Computed values

When LiSr2TcN4 [P21/m] is calculated with DFT-r2SCAN, the bulk elastic modulus is 82 GPa.

When hexagonal BaZrS3 [P63/mmc, no. 194] is calculated with DFT-HSE06, the calculated electronic band gap is 0.6 eV. In the lab, BaZrS3 (perovskite, Pnma) shows a band gap of 1.73 eV (direct, UV-Vis and photoluminescence).

When C20H24As2Cl2O4S4 [P-1] is calculated with r²SCAN+rVV10, the electron band mass is 3.50 m_e.

When monoclinic CrFeSb4 [P2/m, no. 10] is calculated with DFT-r2SCAN, the partial DOS of Cr 3d states at EF per eV and Cr atom is 0.90, the partial DOS of Fe 3d states at EF per eV and Fe atom is 1.08, the partial DOS of Sb 5s states at EF per eV and Sb atom is 0.019 and the partial DOS of Sb 5p states at EF per eV and Sb atom is 0.26.